{"formula": "amorphous indium-zinc oxide (1:5 In:Zn)", "case": "Zn atom (with a share of the trapped electrons; neighbours O at 1.95, 2.04 and 2.06 Å; nearest metal Zn at 2.46 Å; 1.81 Å from the defect) at an O vacancy (charge 0; the missing O was bonded to 4 Zn; nearest metals Zn at 1.7 Å, Zn at 1.7 Å, Zn at 1.8 Å, Zn at 2.4 Å and Zn at 3.2 Å)", "xc": "r²SCAN ΔSCF", "remark": "not checked against measurements; a learned potential made the glass", "Zn 2p binding energy relative to the average for zinc in the defect-free film [eV]": 0.34}
{"formula": "non-crystalline HfO2 layer over a non-crystalline In3GaZn2O8 underlayer", "case": "Zn atom (bonded to 3 O at 1.86 to 1.92 Å; 1.3 Å from the defect's centre; 1.5 Å into the amorphous In3GaZn2O8 from the interface) at an O vacancy with added 2 H (charge +4; 0.3 Å into the amorphous In3GaZn2O8 from the interface) in a stack", "xc": "HSE06 ΔSCF", "remark": "atoms' shifts narrowly missed their lab check; one small model of the interface; includes a wider rearrangement of the stack; the passivant doesn't stay bonded at the defect", "defect-induced shift in the Zn 2p binding energy of the same atom [eV]": 1.89}
{"formula": "amorphous phase of In-Ga-Zn-O with 1:1:4 cation stoichiometry", "case": "Zn atom (with a share of the trapped electrons; neighbours O at 1.94 and 2.06 Å; nearest metal Zn at 2.50 Å; 1.07 Å from the defect) at an O vacancy with one H 2.9 Å away (charge -1; as H on metal; the missing O was bonded to 4 Zn; the metals nearest to the vacant site are Zn at 1.1 Å, Zn at 1.6 Å, Zn at 2.2 Å, Zn at 3.2 Å and Zn at 3.3 Å)", "xc": "HSE06 ΔSCF on r²SCAN geometries", "remark": "not checked against measurements; a learned potential made the glass; metals trap two of the electrons, and in HSE06 such forms are almost never as stable as charge +1; includes a lasting rearrangement of the glass; without the cell's charged background, about 0.2 eV higher per unit of positive charge", "Zn 2p binding energy relative to the average for zinc in the defect-free film [eV]": 0.33}
{"formula": "zinc-blende ZnSe", "sg": "No. 216", "case": "defect pair of a N-on-Se substitution and an Al-on-Zn substitution, charge 0, atom: Zn with 1 N at 2.02 Å and 3 Se at 2.53 to 2.55 Å, 2.0 Å from the defect", "xc": "r²SCAN ΔSCF", "remark": "such values missed their lab check, which had only other elements", "ΔEB(Zn 2p) relative to the perfect crystal [eV]": -0.12, "initial-state contribution to the Zn 2p core-level shift relative to the perfect crystal [eV]": -0.23, "ΔEB(Zn 2p) due to final-state effects (vs. the pristine host) [eV]": 0.11}
{"formula": "amorphous In-Zn oxide (In:Zn = 1:3)", "case": "Zn atom (neighbours O at 1.95, 1.98, 1.99 and 2.07 Å; nearest metal Zn at 2.81 Å; 2.43 Å from the defect) at interstitial H (charge +1; as a hydroxyl; nearest metals Zn at 2.4 Å, Zn at 2.4 Å, Zn at 2.6 Å, In at 2.6 Å and In at 2.9 Å)", "xc": "r²SCAN ΔSCF", "remark": "not checked against measurements; a learned potential made the glass; without the cell's charged background, about 0.2 eV higher per unit of positive charge", "Zn 2p binding energy relative to the average for zinc in the defect-free film [eV]": 0.03}
{"formula": "InGaZnO4 in a low-density amorphous state at 5.24 g/cm³", "case": "Zn atom (neighbours O at 1.88, 1.89 and 1.93 Å; nearest metal Ga at 3.07 Å; 2.64 Å from the defect) at an O vacancy (charge +2; the missing O was bonded to 1 In, 1 Ga and 1 Zn; nearest metals Ga at 2.4 Å, In at 2.5 Å, Zn at 2.6 Å, Ga at 2.8 Å and Zn at 3.3 Å)", "xc": "r²SCAN ΔSCF", "remark": "not checked against measurements; a learned potential made the glass; without the cell's charged background, about 0.2 eV higher per unit of positive charge", "Zn 2p binding energy relative to the average for zinc in the defect-free film [eV]": 0.87}
{"formula": "non-crystalline Al2O3 layer over a non-crystalline InGaZn4O7 underlayer", "case": "Zn atom (bonded to 4 O at 1.91 to 2.15 Å; 2.1 Å from the defect's centre; 0.1 Å into the amorphous Al2O3 from the interface) at an O vacancy (charge +2; 1.0 Å into the amorphous InGaZn4O7 from the interface) in a stack", "xc": "PBEsol ΔSCF on HSE06 geometries", "remark": "atoms' shifts narrowly missed their lab check; one small model of the interface; includes a wider rearrangement of the stack; includes this model's interface dipole", "core-level shift (CLS) of Zn 2p from its mean binding energy inside the pristine (defect-free) amorphous InGaZn4O7 [eV]": 1.16, "initial-state contribution to the Zn 2p core-level shift relative to the mean line position inside defect-free amorphous InGaZn4O7 [eV]": 0.88, "core-hole relaxation contribution to the Zn 2p chemical shift vs. the defect-free a-InGaZn4O7 interior average [eV]": 0.28}
{"formula": "amorphous gallium-zinc oxide (1:1 Ga:Zn)", "case": "nearest metal to an H on metal at interstitial H (charge -1)", "xc": "LAK ΔSCF on r²SCAN geometries", "remark": "not checked against measurements; a learned potential made the glass; without the cell's charged background, about 0.2 eV higher per unit of positive charge; some sites aren't minima in HSE06; some sites include a lasting rearrangement of the glass; most sites probably have a lower form", "Zn 2p binding energy minus its mean value in the defect-free film (averaged over 25 Zn sites) [eV]": -0.07, "Zn 2p CLS (min. of 25 Zn sites, site BE minus average Zn BE in the defect-free film) [eV]": -0.57, "highest Zn 2p core-level shift among 25 Zn sites, relative to the mean Zn 2p binding energy of the defect-free film [eV]": 0.56, "average Zn 2p BE shift for the 17 sites with 3 O and 1 H nearest neighbors (vs. the Zn mean in the defect-free film) [eV]": 0.03, "average Zn 2p BE shift for the 8 sites with 4 O and 1 H nearest neighbors (vs. the Zn mean in the defect-free film) [eV]": -0.27}
{"formula": "amorphous indium-zinc oxide (1:2 In:Zn)", "case": "Zn atom (neighbours O at 1.93, 1.95 and 1.98 Å; H at 1.65 Å; nearest metal Zn at 2.77 Å; 1.65 Å from the defect) at interstitial H (charge -1; as H on metal; nearest metals Zn at 1.7 Å, In at 2.0 Å, Zn at 2.7 Å, In at 2.8 Å and Zn at 2.9 Å)", "xc": "HSE06 ΔSCF on r²SCAN geometries", "remark": "not checked against measurements; a learned potential made the glass; usually not the lowest form at this charge; includes a lasting rearrangement of the glass; without the cell's charged background, about 0.2 eV higher per unit of positive charge", "Zn 2p binding energy relative to the average for zinc in the defect-free film [eV]": -0.03}
{"formula": "amorphous gallium-zinc oxide (1:5 Ga:Zn)", "case": "Zn atom (neighbours O at 1.90, 1.92 and 2.00 Å; H at 1.69 Å; nearest metal Zn at 2.77 Å; 1.69 Å from the defect) at interstitial H (charge -1; as H on metal; nearest metals Zn at 1.7 Å, Ga at 1.8 Å, Zn at 2.2 Å, Zn at 3.0 Å and Zn at 3.1 Å)", "xc": "LAK ΔSCF on r²SCAN geometries", "remark": "not checked against measurements; a learned potential made the glass; usually not the lowest form at this charge; without the cell's charged background, about 0.2 eV higher per unit of positive charge", "Zn 2p binding energy relative to the average for zinc in the defect-free film [eV]": -0.26}
{"formula": "amorphous indium-zinc oxide (1:1 In:Zn)", "case": "Zn atom (neighbours O at 1.82, 1.90 and 1.93 Å; nearest metal In at 3.02 Å; 2.03 Å from the defect) at an O vacancy (charge +2; the missing O was bonded to 1 In and 2 Zn; nearest metals Zn at 2.0 Å, In at 2.1 Å, Zn at 2.4 Å, Zn at 3.4 Å and Zn at 3.4 Å)", "xc": "r²SCAN ΔSCF", "remark": "not checked against measurements; a learned potential made the glass; includes a lasting rearrangement of the glass; without the cell's charged background, about 0.2 eV higher per unit of positive charge", "Zn 2p binding energy relative to the average for zinc in the defect-free film [eV]": 0.90}
{"formula": "amorphous gallium-zinc oxide (1:2 Ga:Zn)", "case": "metal atom (of those within 4 Å) whose 1s level changes most at interstitial H (charge +1)", "xc": "LAK ΔSCF on r²SCAN geometries", "remark": "not checked against measurements; a learned potential made the glass; without the cell's charged background, about 0.2 eV higher per unit of positive charge; some sites include a lasting rearrangement of the glass", "Zn 2p binding energy minus its mean value in the defect-free film (averaged over 17 Zn sites) [eV]": 0.27, "Zn 2p CLS (min. of 17 Zn sites, site BE minus average Zn BE in the defect-free film) [eV]": -0.41, "highest Zn 2p core-level shift among 17 Zn sites, relative to the mean Zn 2p binding energy of the defect-free film [eV]": 1.07}
{"formula": "amorphous In-Zn oxide (In:Zn = 2:1)", "case": "Zn atom (neighbours O at 1.95, 2.04, 2.05, 2.11 and 2.45 Å; H at 1.97 Å; nearest metal Zn at 2.72 Å; 1.97 Å from the defect) at interstitial H (charge -1; as H on metal; nearest metals Zn at 2.0 Å, In at 2.0 Å, Zn at 2.0 Å, Zn at 2.3 Å and Zn at 3.1 Å)", "xc": "HSE06 ΔSCF on r²SCAN geometries", "remark": "not checked against measurements; a learned potential made the glass; it may ionize in a larger cell; usually not the lowest form at this charge; without the cell's charged background, about 0.2 eV higher per unit of positive charge", "Zn 2p binding energy relative to the average for zinc in the defect-free film [eV]": -0.27}
{"formula": "amorphous gallium-zinc oxide (2:1 Ga:Zn)", "case": "Zn atom (with a share of the trapped electrons; neighbours O at 1.91, 1.93 and 2.45 Å; nearest metal Ga at 2.39 Å; 2.9 Å from the defect) at interstitial H (charge -1; as a hydroxyl; nearest metals Ga at 2.5 Å, Zn at 2.6 Å, Ga at 2.7 Å, Zn at 2.7 Å and Zn at 2.9 Å)", "xc": "r²SCAN ΔSCF", "remark": "not checked against measurements; a learned potential made the glass; metals trap two of the electrons; includes a lasting rearrangement of the glass; without the cell's charged background, about 0.2 eV higher per unit of positive charge", "Zn 2p binding energy relative to the average for zinc in the defect-free film [eV]": -0.26}
{"formula": "amorphous phase of In-Ga-Zn-O with 1:3:2 cation stoichiometry", "case": "Zn atom (neighbours O at 1.93, 1.94 and 2.13 Å; H at 1.68 Å; nearest metal Ga at 2.98 Å; 1.68 Å from the defect) at an O vacancy holding one H (charge +1; as H on metal; the missing O was bonded to 2 In, 1 Ga and 1 Zn; nearest metals In at 2.0 Å, Zn at 2.1 Å, In at 2.4 Å, Ga at 3.0 Å and Ga at 3.3 Å)", "xc": "LAK ΔSCF on r²SCAN geometries", "remark": "not checked against measurements; a learned potential made the glass; without the cell's charged background, about 0.2 eV higher per unit of positive charge", "Zn 2p binding energy relative to the average for zinc in the defect-free film [eV]": 0.33}
{"formula": "amorphous In-Ga-Zn oxide (In:Ga:Zn = 2:1:2)", "case": "Zn atom (neighbours O at 1.91, 1.97, 2.00 and 2.07 Å; nearest metal Zn at 2.92 Å; 2.37 Å from the defect) at interstitial H (charge +1; as a hydroxyl; nearest metals Zn at 2.4 Å, Zn at 2.4 Å, In at 2.5 Å, In at 2.6 Å and Ga at 2.7 Å)", "xc": "LAK ΔSCF on r²SCAN geometries", "remark": "not checked against measurements; a learned potential made the glass; without the cell's charged background, about 0.2 eV higher per unit of positive charge", "Zn 2p binding energy relative to the average for zinc in the defect-free film [eV]": 0.53}
{"formula": "amorphous phase of In-Ga-Zn-O with 1:3:6 cation stoichiometry", "case": "Zn atom (neighbours O at 2.00, 2.04 and 2.10 Å; H at 1.64 Å; nearest metal Zn at 2.62 Å; 1.64 Å from the defect) at interstitial H (charge -1; as H on metal; nearest metals Zn at 1.6 Å, Zn at 1.7 Å, Zn at 2.9 Å, Zn at 3.1 Å and Zn at 3.2 Å)", "xc": "HSE06 ΔSCF on r²SCAN geometries", "remark": "not checked against measurements; a learned potential made the glass; usually not the lowest form at this charge; includes a lasting rearrangement of the glass; without the cell's charged background, about 0.2 eV higher per unit of positive charge", "Zn 2p binding energy relative to the average for zinc in the defect-free film [eV]": 0.76}